DFT results

amorphous SiO2 film surface with an areal OH density of 4.1/nm², (1,3-cyclohexadiene)(p-cymene)ruthenium adsorbed on a full inhibitor layer of acetic acid (bound by AcOH + OH* → C2H3O2* + H2O; 3.4 per nm²), 1.45 nm² of surface per supercell; optB88-vdW//r2SCAN+rVV10 (remark: not checked against measurements; one patch of a glass that a learned potential made; the slab has a lower form); molecular adsorption energy (negative if bound): -1.16 eV